| Compound | Symmetry | Theory | Result |
|---|---|---|---|
| Y12Ni6Sn | Im-3 | DFT-r2SCAN | electric field gradient V<sub>zz</sub> at Y -3.97 ×10²¹ V/m²; EFG asymmetry parameter η at the Y site 0.18; electric field gradient V<sub>zz</sub> at Ni -6.00 ×10²¹ V/m²; EFG asymmetry parameter η at the Ni site 0.89; unsigned quadrupole coupling constant (QCC) of Ni 23.5 MHz; highest ν<sub>NQR</sub>(Ni) 13.2 MHz |
| monoclinic Pr<sub>2</sub>Co<sub>6</sub>Al<sub>19</sub> | C2/m | DFT-r2SCAN | bulk resistivity times mean free path along the axis where the product is largest 98.7 ×10⁻¹⁶ Ω m² |
| trigonal YSiBO<sub>5</sub> | P3<sub>1</sub>21 | DFT-r2SCAN | closest B–O contact distance 1.44 angstrom; closest Si–O contact distance 1.60 angstrom; closest Y–O contact distance 2.24 angstrom |
| tetragonal Ba<sub>2</sub>Sr<sub>5</sub>Sb<sub>3</sub>O<sub>2</sub> | I4/mmm | r2SCAN+rVV10 | formation enthalpy -1.86 eV per atom |
| triclinic C<sub>11</sub>H<sub>7</sub>Co<sub>2</sub>N<sub>3</sub>O<sub>7</sub> | P-1 | r2SCAN+rVV10 shifted to the HSE06 gap | n(0) 1.76; electronic contribution to the dielectric constant 3.09; refractive index at a wavelength of 589 nm 1.79; static electronic birefringence 0.244; birefringence at a wavelength of 589 nm 0.263; V-number 32 |
| monoclinic La<sub>3</sub>Cu<sub>2</sub>Ge<sub>4</sub> | C2/m | DFT-r2SCAN | elastic stiffness constant C<sub>46</sub> -3.1 GPa |
| trigonal CoGaIO<sub>6</sub> | P-31c | DFT-r2SCAN | closest I–O contact distance 1.89 angstrom; closest Ga–O contact distance 1.97 angstrom; closest Co–O contact distance 2.13 angstrom |
| tetragonal W<sub>6</sub>MoCr | P4/mmm | DFT-r2SCAN | ⟨V<sub>Bader</sub>⟩(W) 16.3 Å3; ⟨V<sub>Bader</sub>⟩(Mo) 14.4 Å3; ⟨V<sub>Bader</sub>⟩(Cr) 11.0 Å3 |